## a-HfO2 slab with 6.7 surface OH per nm², reaction HfCl4 → HfCl3* + Cl* at a full inhibitor layer of hexafluoroacetylacetone (enol) (bound by Hhfac + OH* → C5HO2F6* + H2O; 2.5 per nm²), less one molecule per cell,, 1.19 nm² cell
r²SCAN+rVV10 results
remark: one patch of a glass that a learned potential made; the reference layer relaxed to a lower form
Bader charge of the reacting O atom at the transition state: -1.40 e
Bader charge of the reacting Cl atom at the transition state: -0.72 e

## Mo (110), bare, reaction [C4H11O3Si]H* + MoCl5 → [C4H11O3Si]MoCl4* + HCl at a full inhibitor layer of butyltrihydroxysilane (bound by Si(nBu)(OH)3 → SiC4H11O3* + ½ H2; 5.2 per nm²), 1.54 nm² cell
r²SCAN+rVV10 results
remark: an unconfirmed saddle; the reference layer relaxed to a lower form
Bader charge of the reacting O atom at the transition state: -1.42 e
Bader charge of the reacting H atom at the transition state: 0.38 e
Bader charge of the reacting Mo atom at the transition state: 1.98 e
Bader charge of the reacting Cl atom at the transition state: -0.40 e

## amorphous SiO2 with 4.1 OH per nm², reaction O-[C5H10F3Si]* + Ru(EtCp)2 → O-Ru(EtCp)* + [C5H10F3Si]EtCp (Ru(EtCp)2 = bis(ethylcyclopentadienyl)ruthenium) at a full inhibitor layer of (dimethylamino)dimethyl(3,3,3-trifluoropropyl)silane (bound by SiMe2(C2H4CF3)(NMe2) + H* → SiC5H10F3* + C2H7N; 2.1 per nm²), less one molecule per cell,, 1.45 nm² cell
r²SCAN+rVV10 results
remark: an unconfirmed saddle; one patch of a glass that a learned potential made; the slab has a lower form
Bader charge of the reacting O atom at the transition state: -1.57 e
Bader charge of the reacting Si atom at the transition state: 2.91 e
Bader charge of the reacting Ru atom at the transition state: 0.81 e
Bader charge of the reacting C atom at the transition state: -0.60 e

## a-Al2O3 slab with 7.2 surface OH per nm², reaction O-[C6H12BO2]* + MoCl5 → O-MoCl4* + [C6H12BO2]Cl at a full inhibitor layer of pinacolborane (bound by HBpin + H* → BC6H12O2* + H2; 2.7 per nm²), less one molecule per cell,, 1.11 nm² cell
r²SCAN+rVV10 results
remark: an unconfirmed saddle; one patch of a glass that a learned potential made; the slab has a lower form
Bader charge of the reacting O atom at the transition state: -1.11 e
Bader charge of the reacting B atom at the transition state: 2.31 e
Bader charge of the reacting Mo atom at the transition state: 2.26 e
Bader charge of the reacting Cl atom at the transition state: -0.73 e

## OH/NH-covered β-Si3N4(0001), with 6.0 OH nm⁻² and 6.0 NH nm⁻², reaction O-H* + MoCl5 → O-MoCl4* + HCl at a full inhibitor layer of bis(dimethylamino)dimethylsilane (bound by SiMe2(NMe2)2 + H* → SiC4H12N* + C2H7N; 2.0 per nm²), 1.50 nm² cell
r²SCAN+rVV10 results
remark: the slab has a lower form
Bader charge of the reacting O atom at the transition state: -1.38 e
Bader charge of the reacting H atom at the transition state: 0.44 e
Bader charge of the reacting Mo atom at the transition state: 2.08 e
Bader charge of the reacting Cl atom at the transition state: -0.40 e

## hydroxylated m-ZrO2(-111) with 4.5 bridging OH/nm², reaction [C2H5O]* + Ru(tmm)(CO)3 → [C2H5O]Ru(tmm)(CO)2* + CO (Ru(tmm)(CO)3 = tricarbonyl(trimethylenemethane)ruthenium) at a full inhibitor layer of ethanol (bound by EtOH + OH* → C2H5O* + H2O; 4.5 per nm²), 1.33 nm² cell
r²SCAN+rVV10 results
remark: an unconfirmed saddle
Bader charge of the reacting O atom at the transition state: -1.24 e
Bader charge of the reacting Ru atom at the transition state: 0.83 e
Bader charge of the reacting C atom at the transition state: 1.14 e

## TiN (100), bare, reaction [CH3O3S]* + Ru(tmm)(CO)3 → [CH3O3S]Ru(tmm)(CO)2* + CO (Ru(tmm)(CO)3 = tricarbonyl(trimethylenemethane)ruthenium) at a full inhibitor layer of methanesulfonic acid (bound by MeSO3H → CH3SO3* + ½ H2; 5.6 per nm²), 1.78 nm² cell
r²SCAN+rVV10 results
Bader charge of the reacting O atom at the transition state: -1.39 e
Bader charge of the reacting Ru atom at the transition state: 0.84 e
Bader charge of the reacting C atom at the transition state: 1.18 e

## W (110), bare, reaction C3H7O* + H2 → iPrOH + H* at a full inhibitor layer of isopropanol (bound by iPrOH → C3H7O* + ½ H2; 4.0 per nm²), 1.48 nm² cell
r²SCAN+rVV10 results
Bader charge of the reacting O atom at the transition state: -1.16 e

## amorphous Ta2O5 with 4.7 OH per nm², reaction [C4H10O3P]* + Ru(tmm)(CO)3 → [C4H10O3P]Ru(tmm)(CO)2* + CO (Ru(tmm)(CO)3 = tricarbonyl(trimethylenemethane)ruthenium) at a full inhibitor layer of butylphosphonic acid (bound by BuPO3H2 + OH* → PC4H10O3* + H2O; 4.7 per nm²), less one molecule per cell,, 1.27 nm² cell
r²SCAN+rVV10 results
remark: an unconfirmed saddle; one patch of a glass that a learned potential made; the reference layer relaxed to a lower form; the slab has a lower form
Bader charge of the reacting O atom at the transition state: -1.53 e
Bader charge of the reacting Ru atom at the transition state: 0.91 e
Bader charge of the reacting C atom at the transition state: 1.11 e

## Cu (111), bare, reaction [C2H3O2]* + CoCp(CO)2 → [C2H3O2]Co(C5H5)(CO)* + CO (CoCp(CO)2 = dicarbonyl(cyclopentadienyl)cobalt) at a full inhibitor layer of acetic acid (bound by AcOH → C2H3O2* + ½ H2; 6.7 per nm²), less one molecule per cell,, 1.48 nm² cell
r²SCAN+rVV10 results
remark: its electronic state is in doubt
Bader charge of the reacting O atom at the transition state: -1.24 e
Bader charge of the reacting Co atom at the transition state: 0.93 e
Bader charge of the reacting C atom at the transition state: 1.16 e

## wurtzite CoO(0001) with 5.7 bridging OH per nm² (a model of cobalt's native oxide), reaction O-H* + MoO2Cl2 → O-MoO2Cl* + HCl at a full inhibitor layer of butylphosphonic acid (bound by BuPO3H2 → PC4H10O3* + H*; 2.8 per nm²), 1.40 nm² cell
r²SCAN+rVV10 results
remark: an unconfirmed saddle; its electronic state is in doubt
Bader charge of the reacting O atom at the transition state: -1.26 e
Bader charge of the reacting H atom at the transition state: 0.60 e
Bader charge of the reacting Mo atom at the transition state: 2.43 e
Bader charge of the reacting Cl atom at the transition state: -0.72 e

## wurtzite ZnO(0001) surface hydroxylated with 5.6 OH/nm² at bridging sites, reaction O-[C3H9Si]* + Hf(NMe2)4 → O-Hf(NMe2)3* + [C3H9Si]NMe2 (Hf(NMe2)4 = tetrakis(dimethylamido)hafnium) at a full inhibitor layer of (dimethylamino)trimethylsilane (bound by SiMe3(NMe2) + H* → SiC3H9* + C2H7N; 2.8 per nm²), less one molecule per cell,, 1.44 nm² cell
r²SCAN+rVV10 results
remark: an unconfirmed saddle; the polar slab has an unscreened field
Bader charge of the reacting O atom at the transition state: -1.37 e
Bader charge of the reacting Si atom at the transition state: 2.99 e
Bader charge of the reacting Hf atom at the transition state: 2.59 e
Bader charge of the reacting N atom at the transition state: -1.43 e

## amorphous WO3 slab with a surface OH density of 4.1 per nm², modeling the native oxide on tungsten, reaction C5H13O2Si* + H2 → C5H14O2Si + H* at a full inhibitor layer of trimethoxy(propyl)silane (bound by Si(nPr)(OMe)3 + H* → SiC5H13O2* + CH4O; 2.0 per nm²), 1.46 nm² cell
r²SCAN+rVV10 results
remark: one patch of a glass that a learned potential made; the saddle covers only part of the step
Bader charge of the reacting O atom at the transition state: -1.36 e
Bader charge of the reacting Si atom at the transition state: 3.15 e

## amorphous MoO3 slab with a surface OH density of 4.1 per nm², modeling the native oxide on molybdenum, reaction [C2H3O2]* + MoCl5 → Cl* + [C2H3O2]MoCl4* at a full inhibitor layer of acetic acid (bound by AcOH + OH* → C2H3O2* + H2O; 4.1 per nm²), less one molecule per cell,, 1.46 nm² cell
r²SCAN+rVV10 results
remark: an unconfirmed saddle; one patch of a glass that a learned potential made; the reference layer relaxed to a lower form
Bader charge of the reacting O atom at the transition state: -1.25 e
Bader charge of the reacting Cl atom at the transition state: -0.52 e

## Co (0001), bare, reaction [C4H10O3P]* + Ru(tmm)(CO)3 → [C4H10O3P]Ru(tmm)(CO)2* + CO (Ru(tmm)(CO)3 = tricarbonyl(trimethylenemethane)ruthenium) at a full inhibitor layer of butylphosphonic acid (bound by BuPO3H2 → PC4H10O3* + ½ H2; 5.4 per nm²), less one molecule per cell,, 1.47 nm² cell
r²SCAN+rVV10 results
remark: an unconfirmed saddle
Bader charge of the reacting O atom at the transition state: -1.47 e
Bader charge of the reacting Ru atom at the transition state: 0.92 e
Bader charge of the reacting C atom at the transition state: 0.48 e

## a-InGaZnO4 slab with 6.9 surface OH per nm², reaction O-H* + Hf(MeCp)2Me(OMe) → O-Hf(MeCp)2(OMe)* + CH4 (Hf(MeCp)2Me(OMe) = methoxo(methyl)bis(methylcyclopentadienyl)hafnium), 1.16 nm² cell
r²SCAN+rVV10 results
remark: one patch of a glass that a learned potential made; the slab has a lower form
Bader charge of the reacting O atom at the transition state: -1.31 e
Bader charge of the reacting H atom at the transition state: 0.49 e
Bader charge of the reacting Hf atom at the transition state: 2.31 e
Bader charge of the reacting C atom at the transition state: -0.45 e